formula; system; method; remark; IAO atomic charge of germanium in the electronic ground state [e]
GeO2 film on the Ge(001) substrate; "Ge atom (bonded to 1 H at 1.66 Å and 4 Ge at 2.43 to 2.78 Å; bonded to the added H; 6.8 Å into the Ge from the interface) at interstitial H (charge -1; 7.8 Å into the Ge from the interface) in a stack"; HSE; one small model of the interface; 0.06
fully strained Si0.5Ge0.5 epilayer on (001)-oriented silicon; "Ge atom (bonded to 3 Si at 2.40 to 2.47 Å; 2.1 Å from the defect's centre; 2.0 Å into the Si0.5Ge0.5 from the interface) at a Si vacancy (charge -1; spin moment 1 μB; 0.7 Å into the Si0.5Ge0.5 from the interface) in a stack"; HSE; one small model of the interface; -0.19
Al2O3 film on the Ge(001) substrate; "Ge atom (bonded to 1 N at 1.92 Å and 3 Ge at 2.44 to 2.54 Å; bonded to the added N; 1.9 Å into the Ge from the interface) at a Ge dangling bond (backed by three Ge) with N in place of the Ge (charge -1; spin moment 1 μB; 1.1 Å into the Ge from the interface) in a stack"; HSE; one small model of the interface; 0.32
SiO2 on the (001) surface of Si0.75Ge0.25 constrained in plane to the silicon lattice; "Ge atom (bonded to 3 Si at 2.40 to 2.55 Å; 2.0 Å from the defect's centre; 7.3 Å into the Si0.75Ge0.25 from the interface) at a Ge vacancy (charge 0; 6.3 Å into the Si0.75Ge0.25 from the interface) in a stack"; HSE; "one small model of the interface; the alloy is an ordered stand-in"; -0.12